crystal & symmetry & case & theory & low-frequency dielectric constant \\
\hline
KNaO & #129 & - & DFT (PBEsol) & 15 \\
IKO6Sr2 & #148 & under biaxial strain of -0.75% in the (11-20) plane & DFT (r2SCAN) & 10 \\